interfacial B at coincident Rh(111)/TiN(001) (solute at the most stable interstitial site, one per 1.00 nm², 16:11 coincidence cell, 4.3° rotation, TiN strained by 2.4% and -0.8%) was studied in r2SCAN (remark: not checked against measurements; an idealized interface, with no sites tried inside the TiN), where its segregation energy from an interstitial site in bulk Rh (negative if bound) equals -1.05 eV.
Within r2SCAN, O impurity at the Σ9 (221)[11̄0] symmetric tilt grain boundary in face-centered cubic Rh (Rh-site substitution, d = 0.8 Å from the GB plane, GB area per solute 0.87 nm²) (remark: this method missed its lab check; the solute relaxes over 1 Å off that site) is found to have a segregation energy from an interstitial site in bulk Rh (negative if bound) of -0.56 eV.
Within r2SCAN, N at the coincidence interface of Rh(111) with N-terminated WC-type TaN(0001) (substituting on the most open Rh site, one solute atom per 1.00 nm², matched at 16:13 surface cells, rotated by 13.9°, TaN strained by 1.5% and 1.5%) (remark: not checked against measurements; an idealized interface, with no sites tried inside the TaN; the solute relaxes over 1 Å off that site) is found to have a segregation energy from an interstitial site in bulk Rh (negative if bound) of 0.84 eV.